bare amorphous InGaZnO4 substrate | PBEsol ΔSCF on r2SCAN+rVV10 geometries (remark: its lab check passed, but had no case like this; one small patch, and a learned potential made the glass; its calibration, in a metal, may not carry over) | In 3d5/2 core-level binding energy of an interior atom about 5 Å below the surface (relative to vacuum, calibrated against one experimental peak): 450.19 eV | Ga 2p3/2 core-level binding energy of an interior atom about 5 Å below the surface (relative to vacuum, calibrated against one experimental peak): 1122.76 eV | Zn 2p3/2 core-level binding energy of an interior atom about 5 Å below the surface (relative to vacuum, calibrated against one experimental peak): 1027.00 eV